[BLYP] intermetallic MgAg5Zn2 (I4/mcm), neutral Zn-site vacancy, 32 atoms per supercell: average DOS within approximately ±0.4 eV of the Fermi level = 0.281 states/eV per atom
[HSEsol] intermetallic WRuCu2Al6 (C2), Fe at the Cu position (14-fold site), site fraction 1/6: average DOS within approximately ±0.4 eV of the Fermi level = 0.327 states/eV per atom
[r2SCAN] intermetallic TiW2MoAl12 (Pmm2), neutral Mo-on-W antisite defect (site 2 of 2), 32 atoms per supercell: average DOS within approximately ±0.4 eV of the Fermi level = 0.358 states/eV per atom
[r2SCAN] intermetallic Pd2Au3In3 (P31m), neutral Pd-on-In antisite defect, 24 atoms per supercell: average DOS within approximately ±0.4 eV of the Fermi level = 0.305 states/eV per atom